Formula, Symmetry, Method, Result
CmBO3, No. 11, hybrid DFT (HSE06), computed bandgap 5.6 eV
AuHgTeI, No. 24, r²SCAN+rVV10, net magnetic moment μ 0.0 μ_B/atom
NiAgCsF6, No. 74, r²SCAN+U, ρ_calc 4.66 g cm⁻³; total density of states (TDOS) at E_F 0.152 per eV per atom
Cs2TlTaSe4, I-42m, r²SCAN+rVV10, ρ_calc 5.55 g cm⁻³; cohesive energy E_c 4.02 eV/atom